Simulation summary

| compound | space group | system | theory | remark | result | lab value |
|---|---|---|---|---|---|---|
| Al2CS | P-4m2 | B_C | HSE06 | - | transition level above valence band (+1/0) 0.46 eV; transition level below conduction band (+1/0) 0.72 eV | - |
| (0001) Ag2MnTeO6 surface | R3 | terminated by Ag over 3 O and Mn, from the bulk band edges | r2SCAN+U | - | ionization potential 5.19 eV | - |
| O1-NiO2 | P-3m1 | V on Ni's site, in equilibrium with the phases into which the crystal would decompose | r2SCAN+rVV10 with HSE06 band edges | further charges may be stable | formation energy with Fermi level at valence band top (charge +1) 0.19 eV; formation energy with Fermi level at valence band top (charge 0) 1.82 eV | - |
| rocksalt MgO | - | (N_O + N_O) complex | HSE06 | N_O–N_O(+4) may not be converged | transition level above valence band (+4/+3) 0.20 eV; transition level below conduction band (+4/+3) 6.34 eV | - |
| Ti5Ga2C3 | R-3m | - | r²SCAN | - | theoretical band gap 0.00 eV | - |
| δ′-SrSiO3 | - | V_Si, 4e (0.16, 0.09, 0.41) | r2SCAN with HSE06 band edges | - | transition level above valence band (-1/-2) 3.51 eV; transition level below conduction band (-1/-2) 3.00 eV; transition level above valence band (-2/-3) 3.60 eV; transition level below conduction band (-2/-3) 2.91 eV; transition level above valence band (-3/-4) 4.01 eV; transition level below conduction band (-3/-4) 2.50 eV | - |
| CaZr(SO4)3 | R3c | La_Ca | r2SCAN with HSE06 band edges | further charges may be stable | transition level above valence band (+1/0) 4.25 eV; transition level below conduction band (+1/0) 1.65 eV | - |
| YbMn2Si2 | I4/mmm | - | r²SCAN | - | volume 16.7 Å³/atom | - |
| (110) ScZn12 surface | I4/mmm | terminated by half a plane of Zn over 2 Zn and 2 Zn | r²SCAN | - | outer atoms move out from slab middle (Zn) 0.00 Å | - |
| (110) YFe4Ge2 surface | P42/mnm | terminated by 2 Fe over Fe2Ge | r²SCAN | - | work function 3.99 eV | - |
| (010) IrSbS surface | Pca21 | terminated by S over Ir | r²SCAN | - | filled surface states above valence top 0.36 eV; tensile surface stress averaged over directions -0.3 N/m | - |
| ZrO2 | Pca21 | N on O's site, site 4a at 0.13 0.43 0.36 | HSE06 | further charges may be stable | transition level above valence band (0/-1) 2.18 eV; transition level below conduction band (0/-1) 3.32 eV | - |
| HfSn | P213 | (111) surface, ending in half a plane of Sn over Hf and, on the other side, ending in half a plane of Sn over 3 Hf | r²SCAN | - | mean surface energy 1.42 J/m²; mean tensile surface stress averaged over directions 1.5 N/m | - |
| CuAl2-type Fe2B | - | - | r²SCAN | - | magnetic moment 1.55 μB/atom | saturation moment per atom = 1.28 μB (Al2Cu type, bulk magnetic measurements) |
| Ge | Fd-3m | Ru migration by the interstitial mechanism, diamond-cubic, charge 0, unpaired electrons: 2 | HSE06 | - | migration barrier (in all three dimensions) 0.54 eV | - |
| Ta2V0.75Cr0.25O6 | P42/mnm | disordered solid solution | r2SCAN+U | - | volume 11.6 Å³/atom | - |
| InAsS3 | Cmc21 | Mg_In | r2SCAN+rVV10 with HSE06 band edges | - | transition level above valence band (0/-1) 0.01 eV; transition level below conduction band (0/-1) 1.49 eV | - |
| SiO2 | Ibam | - | r²SCAN | - | nearest neighbours (Si–O) 1.61 Å | - |
| L12 TiIr3 | Pm-3m | (111) surface, ending in TiIr3 over TiIr3 | r²SCAN | - | tensile surface stress averaged over directions 2.3 N/m | - |
| TiCuBi | Pmma | - | r2SCAN+rVV10 | - | exfoliation energy 28.1 meV/Å²; exfoliation energy 59 meV/atom; exfoliation energy from a better stacking 29.9 meV/Å²; layer states at Fermi level 0.49 per eV per atom; layer work function 4.12 eV | - |
| wurtzite ZnO | P63mc | (H_i + Ag_Zn) complex | HSE06 | shallow levels aren't counted | highest stable charge 1 e; lowest stable charge 0 e | - |
| ordered Mg0.75Hg0.25S | P-43m | V_Hg | r2SCAN with HSE06 band edges | further charges may be stable | emission width at 300 K (electron capture at charge -1) 0.42 eV | - |
| K2HfH6 | P-62m | Co_Hf | r2SCAN with HSE06 band edges | further charges may be stable | transition level above valence band (0/-1) 2.98 eV; transition level below conduction band (0/-1) 1.90 eV; transition level above valence band (-1/-2) 4.72 eV; transition level below conduction band (-1/-2) 0.16 eV | - |
| (11-20) BiZn2SbO6 surface | R3 | terminated by 2 O over O and BiZn2Sb, from the bulk band edges | HSE06 | - | electron affinity 3.71 eV | - |
| (100) n = 3 Ruddlesden-Popper Ca4Ti3O10 surface | - | terminated by 3 O over 2 O | r²SCAN | - | surface energy 1.07 J/m2 | - |
| cubic BAs | F-43m | C on As's site next to a vacancy of B | HSE06 | another spin is within 0.1 eV | net spin moment (charge -1) 3 μB | - |
| MgZn2N2 | P-3m1 | (0001) surface, ending in Zn over N | r²SCAN | - | surface energy 0.72 J/m2 | - |
| La2Zr2O7 | C2/m | Cl_O, Wyckoff position 2c at (0, 0, 0.5), growth conditions giving the defect its lowest formation energy | r2SCAN with HSE06 band edges | - | formation energy with Fermi level at valence band top (charge +1) -2.93 eV; formation energy with Fermi level at valence band top (charge 0) 1.80 eV; formation energy with Fermi level at valence band top (charge -1) 6.82 eV | - |
| chalcopyrite-type ZnGeP2 | - | V_P | r2SCAN with HSE06 band edges | further charges may be stable | transition level above valence band (0/-1) 0.90 eV; transition level below conduction band (0/-1) 0.99 eV | - |
| Ba2IrO4 | I4/mmm | dilute Co impurity | r²SCAN | it replaces Ir | heat of solution at saturation -0.39 eV; change of volume 0.8 Å³ per solute atom; solute moment 2.8 μB | - |
| Ti4CO | I41md | (100) surface, ending in Ti over Ti2CO | r²SCAN | - | tensile surface stress averaged over directions 1.0 N/m | - |
| Sc8Ru2Ga | Imm2 | (011) surface, ending in half a plane of Sc over ScRu | r²SCAN | - | work function 3.05 eV | - |